TPSS predicts that rhombohedral SrAl2ZrO6 [No. 155] has a calculated band gap of 3.60 eV.
MS2 predicts that orthorhombic ordered Zr0.5Ti0.5Si2 [No. 22] has a calculated band gap of 0.00 eV.
Experiment gives AlP (F-43m) a band gap of 2.49 eV. GGA-PBEsol gives wurtzite AlP [No. 186] a calculated band gap of 1.82 eV.
GGA-PBEsol predicts that InTaAs2O [C2/m] (at 12 GPa) has a calculated band gap of 0.00 eV.
GGA-PBEsol predicts that tetragonal LiBiPb2O6 [No. 123] has a calculated band gap of 0.00 eV.
GGA-PBE gives orthorhombic TaSbO5 [No. 38] a calculated band gap of 1.01 eV.
r2SCAN+rVV10 predicts that ZrSnS4 [P2/m] (at 1 GPa) has a calculated band gap of 0.00 eV.
In experiments on unstrained C (diamond, Fd-3m), the band gap is 5.33 eV (indirect). LDA predicts that C [Fd-3m] (-1.5% uniaxial strain along [110], other dimensions held) has a calculated band gap of 4.03 eV.
PBE+D3(BJ) predicts that BiVS4 [P-6m2] (+2.4% uniaxial strain along [1-100], other dimensions held) has a calculated band gap of 0.00 eV.
GGA-PBEsol predicts that orthorhombic MnFe7 [No. 65] (+1% equibiaxial strain in (010)) has a calculated band gap of 0.00 eV.
GGA-PBE gives TiPd [Pm-3m] (on the lattice of HfPd) a calculated band gap of 0.00 eV.
r²SCAN predicts that orthorhombic ordered Sn0.5Ge0.5 [No. 44] (ε_biax = +2% in the (010) plane, all other strains zero) has a calculated band gap of 0.00 eV.